r2SCAN ΔSCF on r2SCAN+rVV10 geometries predicts that an O atom (in C2H7O2Si; bonded to C and Si; accepting an H bond from O) of the adsorbed product of the step O-SiMe(OMe)2* + H2O → O-SiMe(OH)(OMe)* + MeOH (earlier: SiMe(OMe)3 binds at O-H and loses OMe as MeOH) on a-SiO₂ with OH coverage of 4.1 nm⁻² (surface coverage 0.69 nm⁻²) (remark: its lab check passed, but had no case like this; one small patch, and a learned potential made the glass; the surface is metastable, as it has a lower form; the product may have lower forms) has a binding energy E_b of the oxygen 1s level with respect to the vacuum level of the surface without adsorbates (calibrated to one measured line) of 538.24 eV, an O 1s BE shift from the substrate signal of 0.04 eV, an initial-state O 1s chemical shift referenced to the substrate signal of -0.10 eV and a final-state contribution to the O 1s core-level shift relative to the substrate peak of 0.14 eV.
one-shot HSE06 on r2SCAN+rVV10 orbitals and geometries predicts that an isolated HfO₂(010) slab of 6 cation layers cleaved from the bulk polar orthorhombic Pmn21 phase (H₂O adsorbed on both surfaces at 1 per 26 Å² each, indexed to lattice parameters 3.4, 5.1 and 3.8 Å) (remark: not checked against measurements; sensitive to the arrangement of H; the k-mesh can miss a band edge) has a mean electron affinity χ of the two faces, referenced to the bulk conduction band minimum of 1.50 eV.